First-principles data

- beta-Si3N4, oxygen-phosphorus pair (O_{N}–P_{Si}), charge +1, spin 1/2, on the N site with 3 Si at a mean 1.73 Å, about Cs symmetry, nucleus: N with 1 P at 1.66 Å and 2 Si at 1.78 to 1.79 Å, 1.66 Å from the atom with the most spin, mean of 2 alike: r2SCAN on HSE06 geometries (remark: this charge is never the stable one) ¹⁴N NQCC -2.65 MHz, N↑ − N↓ in the atom's Voronoi cell 0.098 electrons